First-principles data

Crystal & Symmetry & System & Theory & Remark & Result \\
\hline
Be$_{13}$Al$_{2}$Si$_{13}$P$_{28}$ & P1 & (012)-oriented surface & r2SCAN meta-GGA & may be polar & surface energy γ 1.37 J m-2 \\
NaZr$_{4}$C$_{2}$O$_{4}$ & P2/m & - & r2SCAN meta-GGA & - & bulk modulus B 96 GPa \\